Ta3Mo2Rh, (010) film, about 13 Å thick ({110} on the underlying cubic axes) by DFT-r2SCAN -> work function 4.8 eV
TiNbMoCo intermetallic (Imm2, orthorhombic), (100) slab, film thickness 8.0 Å by DFT-PBEsol (remark: doubtful: the cells may differ in a second way, such as a distortion that only some of them made, so their differences needn't come from the stated change) -> work function 3.8 eV